r2SCAN meta-GGA gives AgHg2AlS4 (I-42m) an ion-clamped dielectric constant (r²SCAN) of 6.97.
r²SCAN+U predicts that Ba3Ti3O8 (P-1) has a volume per atom of 14 Å³ per atom.
r2SCAN meta-GGA gives a CaSmGa(10-13) slab (P6_3/mmc) a surface energy per unit area of 0.9 J m-2.
r2SCAN meta-GGA gives Rh3Al5 (Cmmm) a magnetic moment per atom of 0.0 μ_B/atom.
r2SCAN meta-GGA predicts that AgMg15Si16O48 (Cmm2) (remark: the magnetic order is undecided) has a maximum local magnetic moment of 0.42 μB, a net magnetization of 0.02 T and a min(E_non-FM) − E_FM of 0.0 meV per magnetic atom.
HSEsol gives Ca7Ag16PdTe16 (C2/m) a magnetic moment per atom of 0.0 μ_B/atom.
r2SCAN meta-GGA gives a Pt2Al3(01-11) slab (P-3m1) (slab: large) an E_ads(H) from r2SCAN of -0.009 eV, a ΔE_ads(CO) at the r²SCAN level of -0.94 eV and a r2SCAN adsorption energy of H relative to that of CO of 0.93 eV.
the study of a defect in DD-RSH-CAM (with r²SCAN's lattice and size correction) gives an Ag interstitial (Ag_i) in K2NiF4-type Ba2ZrO4 a donor ionisation energy E_C − E_D calculated with DD-RSH-CAM of 1.07 eV, a defect acceptor level above the VBM (DD-RSH-CAM) of 4.88 eV and a deepest defect level from the nearest band edge (DD-RSH-CAM) of 1.34 eV.
r2SCAN meta-GGA predicts that the (100) surface of IrO2 (iridium(IV) oxide) (Pa-3) has a surface energy per unit area of 2.1 J m-2.
r2SCAN meta-GGA predicts that Zr3CBi (Cmcm) has a G-modulus of 65 GPa and a Young's modulus of 166 GPa.
HSE06 hybrid DFT predicts that ilmenite-type lithium metaniobate (R-3) has a theoretical energy gap of 5.6 eV. Experimentally, LiNbO3 (R3c) has a band gap of 4.19 eV (ultraviolet reflectivity).
HSE06+D3 predicts that CuAuInAlSe4 (I-4) has a theoretical energy gap of 1.1 eV.
r2SCAN meta-GGA predicts that the (001) surface of BaRh2B2 (I4/mmm) has a work function Φ of 2.1 eV.
r²SCAN+rVV10 gives Ba2In2Bi3 (C2/m) a ρ of 7.18 g/cm³, a ΔE vs. competing phases of 20 meV/atom, a cohesive energy of the solid of 3.18 eV per atom and a DOS(E_F) of 0.19 per eV per atom.
HSE06 hybrid DFT predicts that hexagonal YGaO3 (P6_3cm) has a theoretical lowest direct bandgap of 4.79 eV.
r2SCAN meta-GGA gives a L12 MnPd3(111) slab (Pm-3m) (remark: on (111), next to Pd) a DFT-r2SCAN energy of side-by-side H2 dissociation products of -0.90 eV.
r2SCAN meta-GGA predicts that a neutral missing S atom (VS) in ScSiS3 (P-31m) (S-rich) has an E_f of 3.3 eV.
r²SCAN+rVV10 gives CrPSe4 (C2/m) an exfoliation energy of 17.81 meV Å⁻².
HSEsol gives Al31Si16SbTe16 (P2) a theoretical band gap with SOC of 0.74 eV, a ρ of 3.43 g/cm³ and a ΔE vs. competing phases of 77 meV/atom.
r2SCAN meta-GGA gives the (10-2) surface of Na(O2)2 (P2/m) a surface energy per unit area of 0.3 J m-2.
r²SCAN+rVV10 predicts that ordered ThMg1.5Cd0.5 (P6_3/mmc) has a ρ of 7.06 g/cm³, a ΔE vs. competing phases of 5 meV/atom, a cohesive energy of the solid of 3.31 eV per atom and a DOS(E_F) of 0.64 per eV per atom.
r2SCAN meta-GGA gives KYSiS4 (P2_1) (gap: HSE06, wavelength: 589, thickness: 500) a theoretical Kane energy at the minimum direct band gap of 0.01 eV.
an optimally tuned hybrid (PBE-based) predicts that Ag2Al2TeS3 (C2) has a short-range HFX fraction α_SR (tuned) of 35.1 % and a spatial spread of the Wannier orbital on which the hybrid functional is tuned of 3.00 Å².
HSE06 hybrid DFT predicts that BaPd2Bi2 (P2_1/m) has a theoretical energy gap of 0.0 eV.